Computed values

Hf2NiCu [No. 38], (010) facet, 9.7 Å thick by DFT (PBEsol) => mean distance to the nearest neighbour 2.562 Å, distance between the film's outermost nuclei 8.301 Å, shortest distance between two atoms 2.489 Å
TiH [No. 225], Hf_Ti defect, 1 out of 16 by r2SCAN meta-GGA => lattice constant a 4.203 Å, mean distance from the doped site to its 6 nearest neighbours 2.154 Å, change in volume per atom 1.694 %
GeSi2O6 [No. 5] by HSE06@PBE => theoretical band gap 6.30 eV
In2AlSe3, nanosheet by HSE06@PBE => ionization energy 6.40 eV
YInAlN3 [No. 156], Al_i^× defect, 24-atom simulation cell by AM05 => theoretical widest gap near the Fermi level 0.858 eV, theoretical gap between filled and empty levels 0.000 eV
zinc-blende AlSb, (110) facet, 10.9 Å thick by DFT (PBEsol) => surface energy 0.64 J/m²
Al2NP [P3m1], (11-20) surface, 6.9 Å film by DFT (PBE) (remark: doubtful: it includes the strain energy of another functional's geometry) => surface energy 0.34 J/m²
C40 VSi2, (0001) facet, 10.6 Å thick by DFT (PBEsol) => density of states within about 0.2 eV of the Fermi level 0.619 states/eV per atom, spin polarisation near the Fermi level -5.82 %, largest spin moment on one atom 1.243 μB